First-principles data

Within PBEsol, Ga7AlP8 (P3m1, No. 156) is found to have a lattice constant a of 3.835 Å, a lattice constant c of 25.28 Å, a density of 3.935 g/cm³, a mean distance to the nearest neighbour of 2.353 Å, a shortest distance from P to its first shell of neighbours of 2.352 Å and a longest distance from P to its first shell of neighbours of 2.374 Å.